## Ru₂Al₃ [I4/mmm], Cr_Al defect, energetically preferred site among the inequivalent ones
optB86b-vdW on r²SCAN geometries results
remark: not checked against measurements
solution energy (against bulk Cr and bulk Al): 1.64 eV

## alpha-quartz SiO2 [P3221], Li on Si's site
HSE06 results
remark: this charge state isn't settled
distance from the Li atom to its nearest neighbour, O (charge +1): 1.91 Å
displacement of the Li atom from the lattice site (charge +1): 1.51 Å

## (0001)-oriented α-Al₂O₃ with its surface hydroxylated to 15.3 bridging OH per nm², surface O atom (bonded to 2 Al, and to Zr of the adsorbate; accepting an H bond from O; level with the adsorbate-free surface's top heavy atom) beside the adsorbed product of the step O-H* + Zr(NEtMe)4 → O-Zr(NEtMe)3* + HNEtMe, adsorbate coverage of 0.73 per nm²
r²SCAN on r²SCAN+rVV10 geometries results
remark: the product may have lower forms
Bader charge of O (ground state): -1.52 e
Bader charge of O (with the core hole, counting its charge): -0.89 e

## ZrSiO4 [I41/amd], La on Zr's site next to P on Si's site, in its lowest form at each charge
HSE06 results
remark: not checked against measurements
lowest principal value of the elastic dipole (positive if it expands the crystal) (charge -2, Fermi level at the valence band top): 28.2 eV
middle principal value of the elastic dipole (positive if it expands the crystal) (charge -2, Fermi level at the valence band top): 31.8 eV
highest principal value of the elastic dipole (positive if it expands the crystal) (charge -2, Fermi level at the valence band top): 41.1 eV

## Pd [Fm-3m], Br migration by the interstitial mechanism
RPBE + harmonic transition-state theory on rescaled r²SCAN geometries and vibrations results
remark: not checked against measurements; run without spin, though r2SCAN would give the crystal moments; the small cell strains the interstitial, raising its energy; the small cell strains the saddle, raising its energy; the barrier differs much at the rougher settings that chose the path; most of the impurity would be trapped at vacancies, so a measured diffusivity would be lower
log10 of the diffusivity in m²/s (100 °C): -11.2
log10 of the diffusivity in m²/s (400 °C): -8.8
log10 of the diffusivity in m²/s (800 °C): -7.7
activation energy of diffusion (Arrhenius slope at 400 °C): 0.40 eV
log10 of the diffusion prefactor D0 in m²/s (400 °C): -5.8

## CCCHCCC* → CCHCC* + C2* on the Al/Ir-terminated IrAl(110) surface with 15.6 preadsorbed Al atoms/nm², supercell area of 1.02 nm²
r²SCAN+rVV10//rev-vdW-DF2 results
remark: not checked against measurements; the surface itself rearranges; an adsorbed state may be short-lived
reaction energy (each species adsorbed separately): -0.01 eV

## polar o-phase (Pca21) Hf₀.₅Zr₀.₅O₂ containing uncompensated O vacancies at a site concentration of 1.56%, (111) film, -2% biaxial strain, Hf₁₆Zr₁₆O₆₃ SQS cell, homogeneous polarization switching via Pbcm with O crossing the cation planes
LDA results
remark: not checked against measurements
switching barrier: 116.5 meV per formula unit
energy of the reversed state relative to the start, with the dopants left in place: 2.8 meV per formula unit
spontaneous polarization (half the charge switched along c): 63.7 μC/cm²

## gaseous CuCl(NCMe), name: (acetonitrile)chlorocopper
binary-encounter-Bethe (BEB) theory on G0W0 levels//ωB97X-D3(BJ) results
remark: not checked against measurements
total electron-impact ionization cross section at 10 eV: 0.261 Å²
total electron-impact ionization cross section at 12 eV: 0.987 Å²
total electron-impact ionization cross section at 15 eV: 2.16 Å²
total electron-impact ionization cross section at 20 eV: 4.37 Å²
total electron-impact ionization cross section at 30 eV: 8.12 Å²
total electron-impact ionization cross section at 50 eV: 11.8 Å²

## InAlP₂:Be (P-4m2, [Be] = 3.4×10²⁰ cm⁻³, 3.12% of In sites), ordered alloy, periodic dopants in charge state q = 0, undoped lattice parameters from r2SCAN, w/o SOC
LAK on r²SCAN geometries results
remark: not checked against measurements
Fermi level below the valence band edge (undoped host with as many holes in rigid bands): 0.142 eV
density of states at the Fermi level (undoped host with as many holes in rigid bands): 4.5e+21 per eV per cm³

## β-ZrF₄ (100) surface, reaction Zr* + DME(g) → Zr(DME)* (DME = 1,2-dimethoxyethane) at a top Zr atom (originally bonded to 6 F), 1.54 nm² supercell
RPBE//r²SCAN+rVV10 results
remark: not checked against measurements
reaction energy of the ligand's uptake: 0.25 eV

## CF₂ on a fluorinated rutile GeO₂(110) slab with 5.6 terminal and 5.6 bridging F per square nanometre, coverage 0.93 per nm², reacted: CF3 (with F from the surface, on Ge)
RPBE-D3//r²SCAN+rVV10 results
remark: not checked against measurements; depends on the slab's thickness; other products may be lower
reactive adsorption energy from the gas (negative if exothermic): -1.02 eV

## added nitrogen atom in amorphous W₂C, in one cell, at the highest saddle of the easiest endless path, with nearby atoms W 2.04, W 2.05, W 2.07, W 2.32, W 2.37, W 2.56 Å away, without zero-point energy
r²SCAN results
remark: not checked against measurements; a most stable site has a host atom moved to another place, and a lower one may have been missed; for H in metallic glasses such barriers are mostly above the measured ones; a learned potential made the glass
activation energy of diffusion: 3.05 eV

## 3C-SiC:O (F-43m, 1.56% of Si sites, [O] = 7.6×10²⁰ cm⁻³), periodically arranged neutral dopants, cell fixed to the undoped r2SCAN one, site point group mm2, spin-orbit interaction omitted
r²SCAN results
remark: not checked against measurements
share of the conduction band edge on O: 1.0 %
spin splitting of the conduction band edge (minority minus majority): -0.010 eV

## single ZrSe₂ sheet placed on a single polar sheet of CuBiP₂Se₆, √3×√3 on 1×1, 30° twist, polar layer lattice-matched by strain, its polarization P directed toward ZrSe₂, contact at its Cu-side surface
rev-vdW-DF2 results
remark: not checked against measurements
conduction band offset (ZrSe2's edge minus the polar layer's): -0.807 eV
conduction band edge of ZrSe2 relative to the vacuum below the polar layer: -5.509 eV

## wurtzite AlN, Tc_Al defect, charge +1, spin 1/2, about Cs symmetry, nucleus: N with 3 Al at 1.90 to 1.92 Å and 1 Tc at 1.96 Å, 1.96 Å from the atom with the most spin, mean of 2 alike
DD-PBE0 on HSE06 geometries results
isotropic ¹⁴N hyperfine coupling a: -1.85 MHz
axial ¹⁴N hyperfine coupling b (A∥ = a + 2b): 1.88 MHz
quadrupole coupling eQVzz/h of ¹⁴N: -1.32 MHz
net spin on the atom (in its Voronoi cell): 0.021 electrons

## 4H-SiC, (B_C–Mg_Si) defect complex, Si_h–C_k site pair, total magnetization 1 μ_B (q = 0) and 0 μ_B (q = -1)
HISS + one-dimensional multiphonon theory with HSE06 coupling results
remark: one charge is never the lowest (negative U); from an extrapolated curve; near or past the s-wave limit, so it only shows fast capture; such values missed their lab check badly, and real capture can be far faster
direct multiphonon capture cross-section at 300 K (hole capture at charge -1): 9.9e-14 cm²